Relaxed structures from a DFT study of Ti substituting for Si at the (103)[010] symmetric tilt grain boundary in C11b MoSi2

They can include metastable forms and reference structures, such as a clean host or a free molecule. Learned potentials proposed many of the starting structures, and made any amorphous part.

A slab (Mo60Si119Ti), relaxed in r2SCAN with the first 15 atoms held:
180
Lattice="8.0044 6.1925 0 -8.0044 6.1925 0 0 0 35.27" pbc="T T F"
Si -2.403 2.334 18.648
Si 0.799 2.334 18.648
Mo -4.004 4.343 18.646
Mo -0.802 4.343 18.646
Mo 2.4 4.343 18.646
Mo 5.601 4.343 18.646
Si -5.604 6.364 18.648
Si -2.403 6.364 18.648
Si 0.799 6.364 18.648
Si 4 6.364 18.648
Si 7.202 6.364 18.648
Si -4.004 8.526 18.648
Si -0.802 8.526 18.648
Si 2.4 8.526 18.648
Mo 0.799 10.535 18.646
Si -2.4 3.868 6.497
Si 0.802 3.868 6.497
Si 4.003 3.868 6.497
Si -0.799 10.061 6.497
Si 2.403 10.061 6.497
Mo -0.796 1.836 6.613
Si -7.204 6.069 6.579
Si -4.002 6.069 6.579
Si -0.8 6.07 6.579
Si 2.402 6.069 6.579
Si 5.604 6.07 6.579
Mo -5.599 8.028 6.613
Mo -2.397 8.028 6.613
Mo 0.805 8.028 6.613
Mo 4.007 8.028 6.613
Si -2.399 2.272 8.514
Si 0.802 2.272 8.514
Mo -4.003 4.357 8.53
Mo -0.801 4.357 8.529
Mo 2.401 4.357 8.53
Mo 5.603 4.357 8.529
Si -5.602 6.414 8.541
Si -2.4 6.414 8.541
Si 0.802 6.414 8.541
Si 4.003 6.414 8.541
Si 7.205 6.414 8.541
Si -4 8.464 8.514
Si -0.799 8.464 8.514
Si 2.403 8.464 8.514
Mo 0.8 10.549 8.53
Si -5.602 4.769 10.541
Si -2.401 4.769 10.541
Si 0.801 4.769 10.541
Si 4.003 4.769 10.541
Si -0.8 10.961 10.541
Mo 0.801 0.632 10.582
Si -0.8 2.69 10.564
Si 2.402 2.69 10.564
Mo -4.002 6.825 10.582
Mo -0.8 6.825 10.582
Mo 2.402 6.825 10.582
Mo 5.604 6.825 10.582
Si -2.401 8.882 10.564
Si 0.801 8.882 10.564
Si 4.003 8.882 10.564
Si -0.8 1.048 12.57
Mo -2.401 3.105 12.588
Mo 0.801 3.105 12.588
Mo 4.003 3.105 12.588
Si -4.002 5.161 12.594
Si -0.8 5.161 12.594
Si 2.402 5.161 12.594
Si 5.603 5.161 12.594
Si -5.602 7.241 12.57
Si -2.401 7.241 12.57
Si 0.801 7.241 12.57
Si 4.003 7.241 12.57
Mo -0.8 9.298 12.588
Mo 2.402 9.298 12.588
Si 0.801 11.354 12.594
Si 0.801 1.443 14.616
Si -4.002 3.528 14.59
Si -0.8 3.528 14.59
Si 2.402 3.528 14.59
Mo -5.603 5.585 14.612
Mo -2.401 5.584 14.612
Mo 0.801 5.585 14.613
Mo 4.002 5.585 14.612
Mo 7.204 5.585 14.613
Si -4.002 7.636 14.616
Si -0.8 7.636 14.616
Si 2.401 7.636 14.616
Si 5.603 7.636 14.616
Si -2.401 9.72 14.59
Si 0.801 9.721 14.59
Mo -0.799 1.864 16.629
Mo 2.402 1.864 16.629
Si -2.402 3.92 16.627
Si 0.8 3.92 16.627
Si 4.002 3.92 16.627
Si -7.204 5.997 16.629
Si -4.002 5.998 16.629
Si -0.8 5.997 16.629
Si 2.401 5.997 16.628
Si 5.603 5.997 16.629
Mo -2.4 8.056 16.629
Mo 0.802 8.056 16.629
Mo 4.003 8.056 16.629
Si -0.801 10.112 16.627
Si 2.401 10.112 16.627
Mo -0.805 1.863 20.659
Mo 2.397 1.863 20.658
Si -2.404 3.92 20.671
Si 0.797 3.92 20.67
Si 3.999 3.92 20.671
Si -7.208 5.997 20.67
Si -4.006 5.997 20.671
Si -0.803 5.997 20.67
Si 2.399 5.998 20.67
Si 5.6 5.998 20.669
Mo -2.406 8.055 20.658
Mo 0.796 8.055 20.659
Mo 3.997 8.056 20.66
Si -0.803 10.112 20.67
Si 2.397 10.113 20.671
Si 0.799 1.443 22.685
Si -4.006 3.526 22.71
Si -0.8 3.525 22.709
Si 2.397 3.527 22.704
Mo -5.608 5.585 22.68
Mo -2.403 5.585 22.68
Mo 0.798 5.585 22.681
Mo 3.999 5.589 22.681
Mo 7.199 5.585 22.681
Si -4.005 7.635 22.683
Si -0.806 7.635 22.685
Si 2.397 7.639 22.683
Si 5.601 7.639 22.683
Si -2.404 9.72 22.704
Si 0.793 9.717 22.709
Si -0.808 1.062 24.73
Mo -2.403 3.111 24.694
Mo 0.802 3.109 24.692
Mo 3.999 3.116 24.683
Si -4.006 5.173 24.707
Si -0.801 5.17 24.708
Si 2.401 5.171 24.707
Si 5.596 5.171 24.707
Si -5.611 7.246 24.737
Si -2.401 7.246 24.737
Si 0.801 7.254 24.73
Si 3.999 7.256 24.727
Mo -0.809 9.302 24.692
Mo 2.396 9.304 24.694
Si 0.794 11.363 24.708
Mo 0.789 0.632 26.73
Si 0.808 4.745 26.747
Mo -4.006 6.833 26.718
Mo -0.796 6.824 26.73
Mo 2.398 6.854 26.742
Mo 5.599 6.854 26.741
Si 3.998 8.913 26.737
Si -0.814 10.938 26.747
Si -0.77 2.686 26.755
Si 2.449 2.7 26.756
Si -5.619 4.753 26.764
Si -2.393 4.753 26.764
Si 3.999 4.761 26.759
Si -2.455 8.893 26.754
Si 0.762 8.878 26.755
Si -2.419 2.382 28.692
Mo -0.762 4.287 28.672
Mo 2.419 4.343 28.656
Mo 5.579 4.345 28.656
Mo -4.006 4.376 28.666
Si 2.409 8.574 28.692
Mo 0.754 10.479 28.672
Si 0.987 2.32 28.787
Si -5.747 6.305 28.818
Si -2.261 6.304 28.821
Si 0.799 6.335 28.759
Si 7.201 6.337 28.757
Si 4 6.381 28.764
Si -0.995 8.512 28.786
Ti -4.002 8.287 28.995

A slab (Mo60Si119Ti), relaxed in r2SCAN with the first 15 atoms held:
180
Lattice="8.0044 6.1925 0 -8.0044 6.1925 0 0 0 35.27" pbc="T T F"
Si -2.403 2.334 18.648
Si 0.799 2.334 18.648
Mo -4.004 4.343 18.646
Mo -0.802 4.343 18.646
Mo 2.4 4.343 18.646
Mo 5.601 4.343 18.646
Si -5.604 6.364 18.648
Si -2.403 6.364 18.648
Si 0.799 6.364 18.648
Si 4 6.364 18.648
Si 7.202 6.364 18.648
Si -4.004 8.526 18.648
Si -0.802 8.526 18.648
Si 2.4 8.526 18.648
Mo 0.799 10.535 18.646
Si -2.4 3.867 6.497
Si 0.802 3.867 6.497
Si 4.004 3.867 6.497
Si -0.799 10.059 6.497
Si 2.403 10.059 6.497
Mo -0.796 1.835 6.613
Si -7.203 6.068 6.579
Si -4.002 6.068 6.579
Si -0.8 6.068 6.579
Si 2.402 6.068 6.579
Si 5.604 6.068 6.579
Mo -5.599 8.027 6.613
Mo -2.397 8.027 6.613
Mo 0.805 8.027 6.613
Mo 4.007 8.027 6.613
Si -2.4 2.271 8.514
Si 0.802 2.271 8.514
Mo -4.003 4.356 8.53
Mo -0.801 4.356 8.53
Mo 2.401 4.356 8.53
Mo 5.603 4.356 8.53
Si -5.602 6.413 8.541
Si -2.4 6.413 8.541
Si 0.802 6.413 8.541
Si 4.003 6.413 8.541
Si 7.205 6.413 8.541
Si -4 8.463 8.514
Si -0.799 8.463 8.514
Si 2.403 8.463 8.514
Mo 0.8 10.548 8.53
Si -5.602 4.768 10.541
Si -2.401 4.768 10.541
Si 0.801 4.768 10.541
Si 4.003 4.768 10.541
Si -0.8 10.96 10.541
Mo 0.801 0.631 10.582
Si -0.8 2.689 10.564
Si 2.402 2.689 10.564
Mo -4.002 6.824 10.582
Mo -0.8 6.824 10.582
Mo 2.402 6.824 10.582
Mo 5.604 6.824 10.582
Si -2.401 8.881 10.564
Si 0.801 8.881 10.564
Si 4.003 8.881 10.564
Si -0.8 1.048 12.57
Mo -2.401 3.104 12.588
Mo 0.801 3.104 12.588
Mo 4.003 3.104 12.588
Si -4.002 5.16 12.593
Si -0.8 5.16 12.593
Si 2.402 5.16 12.593
Si 5.603 5.16 12.594
Si -5.603 7.24 12.57
Si -2.401 7.24 12.57
Si 0.801 7.24 12.57
Si 4.003 7.24 12.57
Mo -0.8 9.297 12.588
Mo 2.402 9.297 12.588
Si 0.801 11.353 12.593
Si 0.8 1.442 14.616
Si -4.002 3.527 14.59
Si -0.8 3.527 14.59
Si 2.402 3.527 14.59
Mo -5.603 5.584 14.612
Mo -2.401 5.584 14.613
Mo 0.801 5.584 14.612
Mo 4.002 5.584 14.613
Mo 7.204 5.584 14.613
Si -4.002 7.635 14.616
Si -0.8 7.635 14.616
Si 2.401 7.635 14.616
Si 5.603 7.635 14.616
Si -2.401 9.72 14.59
Si 0.801 9.72 14.59
Mo -0.799 1.863 16.63
Mo 2.402 1.863 16.628
Si -2.401 3.919 16.627
Si 0.8 3.919 16.626
Si 4.002 3.919 16.626
Si -7.203 5.997 16.628
Si -4.003 5.997 16.628
Si -0.8 5.997 16.628
Si 2.401 5.997 16.628
Si 5.603 5.997 16.628
Mo -2.4 8.055 16.631
Mo 0.802 8.056 16.628
Mo 4.003 8.056 16.63
Si -0.8 10.111 16.627
Si 2.401 10.112 16.626
Mo -0.806 1.862 20.661
Mo 2.396 1.863 20.659
Si -2.405 3.92 20.67
Si 0.799 3.92 20.667
Si 4 3.919 20.671
Si -7.212 5.997 20.67
Si -4.006 5.998 20.667
Si -0.803 5.998 20.667
Si 2.403 5.997 20.67
Si 5.6 5.997 20.671
Mo -2.406 8.053 20.662
Mo 0.796 8.056 20.659
Mo 3.998 8.055 20.661
Si -0.805 10.112 20.671
Si 2.397 10.112 20.667
Si 0.796 1.444 22.681
Si -4.011 3.523 22.702
Si -0.798 3.524 22.702
Si 2.404 3.528 22.71
Mo -5.611 5.586 22.677
Mo -2.405 5.59 22.686
Mo 0.801 5.586 22.677
Mo 4.001 5.586 22.689
Mo 7.199 5.586 22.689
Si -4.006 7.634 22.682
Si -0.804 7.634 22.682
Si 2.4 7.636 22.681
Si 5.6 7.631 22.683
Si -2.404 9.719 22.705
Si 0.791 9.72 22.71
Si -0.804 1.053 24.738
Mo -2.405 3.102 24.682
Mo 0.802 3.111 24.694
Mo 3.984 3.116 24.688
Si 5.6 5.143 24.741
Si -4.009 5.169 24.686
Si -0.801 5.169 24.686
Si 2.399 5.173 24.712
Si -5.619 7.249 24.719
Si 0.81 7.249 24.719
Si 3.999 7.245 24.739
Si -2.405 7.276 24.738
Mo -0.789 9.308 24.688
Mo 2.393 9.303 24.693
Si 0.796 11.366 24.712
Si -0.807 2.715 26.716
Si 2.456 2.72 26.748
Si -2.404 4.744 26.71
Si -5.612 4.762 26.748
Si 0.804 4.761 26.749
Mo -4.051 6.785 26.702
Mo -0.759 6.784 26.701
Si 0.74 8.912 26.748
Si 4.004 8.908 26.716
Mo 0.801 0.663 26.765
Si 4.005 4.779 26.795
Mo 2.392 6.857 26.766
Mo 5.599 6.85 26.77
Si -0.807 10.973 26.794
Ti -2.402 8.827 26.943
Mo -3.978 4.335 28.638
Mo -0.828 4.335 28.64
Si -2.405 2.364 28.707
Si 0.75 2.415 28.661
Mo 2.35 4.385 28.686
Si -2.405 6.368 28.682
Si 2.444 8.61 28.658
Mo -2.401 10.49 28.744
Mo 0.85 10.577 28.686
Si -5.529 6.39 28.804
Si 0.719 6.391 28.8
Si 3.993 6.351 28.79
Si 7.208 6.354 28.793
Si -4.221 8.518 28.887
Si -0.587 8.518 28.888
